Calculated properties

Crystal  System  Theory  Remark  Result
(101) surface of α-cristobalite SiO2 with a single-silanol density of 4.9 nm⁻²  etch step (*O)3Si(NH2) + H2O(g) → (*O)2Si(NH2)(OH) + *OH (H2O breaking the Si-O back bond), 1.63 nm² cell  r2SCAN+rVV10  so low a frequency is only rough  lower-bound value of the transition structure's imaginary frequency 59 cm-1
Si(110) with hydrogen termination  reaction GaCH3(g) + H* → GaH(CH3)* (insertion in a surface bond) at a surface Si atom, 1.25 nm² cell  r2SCAN+rVV10  so low a frequency is only rough  saddle-point imaginary-mode frequency (lower bound) 142 cm-1